DFT results

Compound & Case & Method & Remark & Solute binding energy relative to a substitutional site in bulk Mo, negative if bound [eV] \\
\hline
Ir at the bcc Mo Σ5 (310)[001] symmetric tilt GB & solute swapped for a Mo atom 2.1 Å from the plane of the boundary, one per 0.78 nm² of boundary area & DFT (r2SCAN) & this method missed its lab check & -0.64 \\